With r2SCAN meta-GGA, we obtain for NaK2I3 (P-3m1) a hole conductivity effective mass (directional harmonic mean) of 1.087 m₀.
With HSE06 hybrid DFT, we obtain for Ta4ZrRh (P4/mmm) (remark: without LO-TO splitting) a highest-frequency Γ mode without LO–TO splitting of 202 cm-1.
Calculations on ordered ZnS0.6Se0.2Te0.2 (R3m) with MACE-MPA-0 (machine-learned potential) yield a formation energy of -0.7 eV per atom.
With HSE06 hybrid DFT, we obtain for AgCuGa2Se4 (I-42m) (on the lattice of AgCuAl2Se4) a calculated band gap of 0.9 eV.
With r2SCAN meta-GGA, we obtain for Y2LiSb4 (P-4m2) (lattice parameters set to Y2ZnSb4 values) a ρab (phonon-limited, 300 K) of 20.69 uOhm cm, a c-axis resistivity due to electron-phonon scattering at 300 K of 133.7 uOhm cm, an EPC constant λ of 0.506 and an electronic MFP λe (T = 300 K) of 6.548 nm.
With SevenNet-0 (machine-learned potential), we obtain for KHCl2 (R-3m) a lowest q = 0 optical phonon frequency ν_opt (minus sign if imaginary) of -1134 cm-1.
With r2SCAN meta-GGA, we obtain for Sc2HfN3 (P-3m1) (remark: doubtful: two programs disagree under PBEsol) a ρλ figure of merit for c-axis transport of 20.04 10⁻¹⁶ Ω m².
With HSE06 hybrid DFT, we obtain for ScIrCoAl (I-4m2) a mean atomic volume of 14 Å³ per atom.